| Formula | Symmetry | Functional | Result |
|---|---|---|---|
| Bi4Al7CrO18 | P2 | r²SCAN+U shifted to the HSE06 gap | onset of direct absorption at 1 per μm 4.59 eV; calculated onset above band gap 0.98 eV; onset of direct absorption at 10 per μm 5.50 eV; direct absorption at 589 nm 0.00 per μm; efficiency of an ideal solar cell 0.5 μm thick by direct absorption 0.1 % |
| Ti4WRu5 | P4/mmm | r²SCAN | field gradient Vzz (W) 3.21 ×10²¹ V/m²; field gradient's asymmetry (W) 0.00 |
| Ca6In2N | Fm-3m | r²SCAN | field gradient Vzz (Ca) -2.95 ×10²¹ V/m²; field gradient's asymmetry (Ca) 0.00; quadrupole coupling size (Ca) 2.91 MHz; highest NQR line (Ca) 0.624 MHz; field gradient Vzz (In) 0.00 ×10²¹ V/m²; field gradient Vzz (N) 0.00 ×10²¹ V/m² |
| Zr5Al3P | P63/mcm | r²SCAN | width of hyperbolic range 0.00 eV; mean interband ε2 from 800 to 2500 nm 32 |
| Ti2Ni2IrCuAl2 | P-4m2 | r²SCAN | nearest neighbours (Cu–Al) 2.56 Å; nearest neighbours (Ni–Al) 2.56 Å; nearest neighbours (Ti–Ni) 2.57 Å; nearest neighbours (Ti–Ir) 2.59 Å |
| Cs3Pb2PaS6 | C2/m | r²SCAN+SOC | valence spin splitting 0.00 meV; valence spin splitting coefficient α 0.00 eV Å; conduction spin splitting 0.00 meV; conduction spin splitting coefficient α 0.00 eV Å |
| FrRb2SiF7 | P4/mbm | r²SCAN | mean electron mass 0.46 electron masses |
| Pd3Zn10 | Cm | r²SCAN | electrons per atom (filled shells, Pd 4d) 9.6; band centre from the Fermi level (filled shells, Pd 4d) -3.44 eV; electrons per atom (filled shells, Zn 3d) 10; band centre from the Fermi level (filled shells, Zn 3d) -7.55 eV |
| YbRu2Ge2 | I4/mmm | r²SCAN | hydrostatic bulk modulus 129 GPa |
| MgCo6As2P2 | Amm2 | r²SCAN | electrons per atom (filled shells, Co 3d) 8.0; band centre from the Fermi level (filled shells, Co 3d) -2.11 eV; electrons per atom (filled shells, As 4s) 1.6; band centre from the Fermi level (filled shells, As 4s) -12.77 eV; electrons per atom (filled shells, As 4p) 3.8; band centre from the Fermi level (filled shells, As 4p) -5.33 eV |
| Na2NiPuO6 | P21/c | r²SCAN+U shifted to the HSE06 gap | refractive index at 589 nm (along b) 2.82; refractive index at 589 nm (at 14° from c) 3.11; refractive index at 589 nm (at 50° from a) 3.15 |
| Hf4Sn2CN | P-3m1 | r²SCAN | states at the Fermi level 0.32 per eV per atom |
| C13H14ClNO2S2 | P21 | r²SCAN+rVV10 | energy above hull 218 meV/atom; cohesive energy 4.74 eV/atom; density 1.47 g/cm³ |
| CaZrO3 | Cmcm | r²SCAN shifted to the HSE06 gap | onset of direct absorption at 1 per μm 5.27 eV; calculated onset above band gap 0.72 eV; onset of direct absorption at 10 per μm 5.61 eV; direct absorption at 589 nm 0.00 per μm; efficiency of an ideal solar cell 0.5 μm thick by direct absorption 0.0 % |
| Li2Mn2Br7 | C2/m | r²SCAN+U+rVV10 | volume 29.3 Å³ per atom |
| Sr2PdIrO6 | C2/m | r²SCAN | mean electron mass 3.90 electron masses |
| ScRu2Al10 | Cmcm | r²SCAN | interband ε2 (3 eV) 21; interband ε2 (5 eV) 11 |
| C10H16N2S2 | C2/c | r²SCAN+rVV10 | electrons per atom (filled shells, C 2p) 2.8; band centre from the valence band top (filled shells, C 2p) -5.42 eV; electrons per atom (filled shells, H 1s) 0.7; band centre from the valence band top (filled shells, H 1s) -5.50 eV; electrons per atom (filled shells, N 2p) 3.0; band centre from the valence band top (filled shells, N 2p) -5.49 eV |
| LaVO2(IO3)4·H2O | P21 | r²SCAN | mean Bader charge (La) 2.35 e; mean Bader charge (V) 2.30 e; mean Bader charge (H) 0.64 e; mean Bader charge (I) 2.72 e; mean Bader charge (O) -1.12 e |
| Y4CuZn2Ga | R-3m | r²SCAN | reflectance (450 nm) 48 %; reflectance (550 nm) 48 %; reflectance (633 nm) 48 %; reflectance (650 nm) 48 % |
| Y2SnAs | R-3m | r²SCAN+rVV10 | energy of formation -1.27 eV per atom |
| C7H9AgF4O4S2 | P-1 | r²SCAN+rVV10 | mean electron mass 14.00 electron masses |
| NbMoS4 | Pm | r²SCAN+rVV10 | shear modulus 36.9 GPa; Young's modulus 90.5 GPa; Poisson ratio 0.23; density 4.70 g/cm³; hydrostatic bulk modulus 41.0 GPa; universal anisotropy index 5.2 |
| BaNb2Xe5F22 | Fmmm | r²SCAN | field gradient Vzz (Ba) 6.38 ×10²¹ V/m²; field gradient's asymmetry (Ba) 0.13; quadrupole coupling size (Ba) 36.4 MHz; highest NQR line (Ba) 18.2 MHz; field gradient Vzz (Nb) 3.28 ×10²¹ V/m²; field gradient's asymmetry (Nb) 0.00 |